Calculated properties

We ran HSE on a pair made of tin at the hafnium position and silicon at the hafnium position (Sn_Hf–Si_Hf) in baddeleyite-type HfO₂ (charge +1, spin 1/2, about C1 symmetry, nucleus: Hf with 7 O at 2.02 to 2.28 Å, 2.15 Å from the atom with the most spin) and found that its Voronoi spin population of the atom is -0.004 electrons and its integrated d spin density inside the atomic PAW sphere is -0.005 electrons.